DFT results

At the ωB97M-V//r2SCAN+rVV10 level, the reaction O-Hf(NEtMe)3* + HCOOH → O-Hf(NEtMe)2(O2CH)* + HNEtMe (co-reactant's ligand exchange; following O-H* + Hf(NEtMe)4 → O-Hf(NEtMe)3* + HNEtMe; the grafted Hf is bonded to one O and one OH of the surface) on α-cristobalite SiO₂(101) with 4.9 single Si-OH groups per nm² (surface supercell of 1.63 nm²) (remark: not checked against measurements; other bonds change too) shows a reaction energy after desorption of the gaseous product, relative to the separated reactants of -2.01 eV and an energy of reaction from isolated reactants to adsorbed products, before any product desorbs of -1.80 eV.
At the HSE06 on r2SCAN geometries level, a Ga atom (bonded to 4 O; 3.85 Å from the defect) at an O vacancy (charge +2; the missing O was bonded to 1 In, 1 Ga and 2 Zn; nearest metals Zn at 2.1 Å, In at 2.2 Å, Zn at 2.3 Å, Ga at 2.6 Å and Ga at 3.6 Å) in amorphous InGaZnO4 (cooled at 3 K/ps) (remark: such values missed their lab check; a learned potential made the glass; includes a lasting rearrangement of the glass) shows a ⁷¹Ga quadrupolar coupling constant C_Q of -11.0 MHz.
At the transition-state theory on rev-vdW-DF2 with r2SCAN+rVV10's prefactor level, an isolated Ni adatom on H-covered Ru(0001) (1 ML H, fcc sites) (remark: the same calculation in r2SCAN+rVV10 missed its lab check on barriers) shows a hopping rate per path in the easiest direction at 25 °C of 1e+06 s⁻¹, a hopping rate per path in the easiest direction at 100 °C of 2e+07 s⁻¹, a hopping rate per path in the easiest direction at 250 °C of 6.2e+08 s⁻¹ and a hopping rate per path in the easiest direction at 400 °C of 4.1e+09 s⁻¹.
At the optB88-vdW//rev-vdW-DF2 level, SiH₃SiH₂ adsorbed on Si-precovered Mo(110) with 10.7 Si atoms per nm² (A = 1.12 nm²) (remark: the same calculation in rev-vdW-DF2 missed its lab check on clean surfaces) shows a ΔEf [SiH₄(g)/H₂(g) reference] of -0.92 eV and an adsorption energy difference from the bare surface (positive if weaker) of 1.18 eV.
According to HSE06, C on O's site next to N on O's site in monoclinic HfO2 (space group P21/c) (in its lowest form at each charge) (remark: not checked against measurements) has a relaxation volume ΔV_rel of the +1 charge state, Fermi energy at the valence band edge of 1.2 Å3, a V_rel (q = +1, EF = CBM) of 1.2 Å3, a formation energy shift per percent of tensile biaxial (001) strain, q = +1, at EF = EV of 52 meV/% and a slope of defect formation energy vs. tensile strain, uniaxial stress along [100], charge +1, Fermi level at the valence band edge of -9 meV/%.
According to transition-state theory on rev-vdW-DF2//r2SCAN+rVV10, MoCl5 adsorbed on a full inhibitor layer of HCOOH (bound by HCOOH → CHO2* + ½ H2; 7.4 per nm²) on bare W(110) (1.48 nm² cell, gas at 10 Pa) (remark: not checked against measurements; with estimated vibrations) has a common logarithm of the fraction of sites occupied by the intact molecule at equilibrium at 400 °C, disregarding reactions of -2.1.